DFT results

According to r2SCAN+rVV10, hydroxylated α-Al2O3(0001) (15.3 bridging OH per nm²) with adsorbed InCl3 (non-dissociative adsorption, θ = 0.73 nm⁻²) has a shortest adsorbate–surface In–O distance of 2.26 angstrom, a shortest H-bond distance r(H···Cl), surface O-H donor of 2.08 angstrom and a largest In-Cl bond length change, adsorbed minus free molecule of 0.146 angstrom. At the r2SCAN+rVV10 level, InMe3 adsorbed on hydroxylated hexagonal La2O3(0001), with 10.0 OH per nm² (non-dissociative adsorption, θ = 0.83 nm⁻²) (remark: one of several forms of this termination; the surface is metastable, as it has a lower form; a bond of the surface opens) shows a shortest adsorbate–surface In–O distance of 2.21 angstrom and a largest In-C bond length change, adsorbed minus free molecule of 0.033 angstrom. At the r2SCAN+rVV10 level, InMe3 adsorbed on bare rutile SnO2(110) (coverage 0.78 per nm², reacted: split into InC2H6 (on O) and CH3 (on O), 1 In-C bond opened) (remark: electrons probably enter the slab's conduction band, so it's sensitive to the cell and method) shows a shortest adsorbate–surface In–O distance of 2.24 angstrom and a shortest adsorbate–surface C–O distance of 1.43 angstrom. At the rev-vdW-DF2 level, InMe3 adsorbed on Mo(110), with half a layer of O in threefold hollows (2×1) (non-dissociative adsorption, θ = 0.89 nm⁻²) (remark: at best metastable, as a reacted form is lower in r2SCAN+rVV10) shows a shortest adsorbate–surface In–O distance of 2.48 angstrom.